formula, space group, system, functional, remark, log₁₀ solubility of S (S/host atomic ratio) at 100 °C, log₁₀ solubility of S (S/host atomic ratio) at 400 °C, log₁₀ solubility of S (S/host atomic ratio) at 800 °C
Ta, No. 136, "bound vacancy–sulfur pair, the lowest of the inequivalent Ta sites, equilibrium vacancy concentration, 1 bar each of H2S and H2, compound formation suppressed", r2SCAN+rVV10 on rescaled r2SCAN geometries, "not checked against measurements; beyond the dilute limit, so only a formal value", 5.2, 1.5, -0.1